1. amorphous In-Zn mixed oxide with a molar In-to-Zn ratio of 1:2, Zn atom (bonded to 4 O; 3.51 Å from the defect) at an O vacancy with one H 2.4 Å away (charge -1; as H on metal; the missing O was bonded to 2 In and 2 Zn; the metals nearest to the vacant site are In at 1.8 Å, Zn at 2.2 Å, In at 2.4 Å, Zn at 2.4 Å and Zn at 3.5 Å): HSE06 on r²SCAN geometries (remark: such values missed their lab check; a learned potential made the glass; it may ionize in a larger cell; metals trap two of the electrons, and in HSE06 such forms are almost never as stable as charge +1) quadrupole coupling C_Q of ⁶⁷Zn -16.2 MHz